Calculated properties

## tetragonal Se4 Sn1 Zn2 (I-42m), antimony incorporated on the tin sublattice, substitution level 1/5
DFT-PBEsol results
net spin magnetisation per cell: 0.926 μ_B
largest atomic spin magnetic moment: 0.111 μ_B